Simulation summary

According to PBEsol+D3, Zn3SeTe2 [P3m1] has a bulk modulus of 55 GPa.
According to r2SCAN, Sc₄Pd₃PtSb₄ [P4̄3m, no. 215] has a bulk modulus of 112 GPa.
At the LDA level, ordered Ga₀.₈Al₀.₂P [R3m, no. 160] shows a bulk modulus of 90 GPa.
At the PBEsol level, InGaAlN₃ [P2₁, no. 4] shows a bulk modulus of 174 GPa.